Computed values

When the band of the O-H stretch of weakly hydrogen-bonded OH bonded to Hf and Si (one mode per cell) at the reacting site after the step In-O-H* + HfCl4 → In-O-HfCl3* + HCl (earlier: InMe3 binds at O-H and loses Me as CH4, then H2O replaces the grafted group's Me with OH, releasing CH4 (twice)) on Q³ α-cristobalite SiO$_{2}$(101) surface (4.9 SiOH nm⁻²) (1.6 nm² cell) is calculated with r²SCAN+rVV10 (remark: such values missed their lab check in r2SCAN+rVV10; the product may have lower forms), the harmonic wavenumber is 3502 cm-1 and the harmonic wavenumber with D in place of H is 2549 cm-1.